Simulation summary

Ga₄Al₂N₄SbP (Cm, monoclinic) | PBEsol (remark: doubtful: the cell and its end members may not have kept one structure) | mixing enthalpy with respect to Imm2 Ga₂AlN₂P and Imm2 Ga₂AlN₂Sb 46.98 meV atom⁻¹